O adsorbed on clean TiN(100), coverage 5.6 nm⁻², lateral cell area of 0.71 nm² / r2SCAN+rVV10 (remark: a rebuilt layer, which a real surface needn't reach; from a provisional projection) / bond-averaged O-Ti ICOHP for added O atoms with Ti coordination number 2: -6.20 eV / ICOBI_avg (O–Ti) for added O with 2 O–Ti bonds: 0.96